First-principles data

## Pb2CdTeO6 (space group P21/c)
HSE06 results
calculated bandgap energy: 3.21 eV

## cubic ThAuPb (1 0 0) (space group F-43m, #216)
r²SCAN results
E<sub>vac</sub> − E<sub>F</sub>: 3.82 eV